First-principles data

G0W0 from r²SCAN (with r²SCAN's spin-orbit coupling added) predicts that Al₄CdAs₂Se₄ in C222, #21 has a computed direct QP gap (G₀W₀+SOC) of 2.80 eV and a computed energy difference between the lowest direct and fundamental quasiparticle gaps (G₀W₀ including spin–orbit coupling) of 0.00 eV.
r²SCAN predicts that Ta₃₆Si₁₇C₁₈Sb in P6̄m2, #187 has a crystal density of 12.22 g/cm^3, a cohesive energy of the solid of 7.57 eV per atom and a total density of states (TDOS) at E_F of 0.30 per eV per atom.
r²SCAN predicts that NiGeSe in Pca21 has a B_0 of 113 GPa.
r²SCAN predicts that Hf6N2Po in P21212 has a formation energy per atom of -1.0 eV per atom.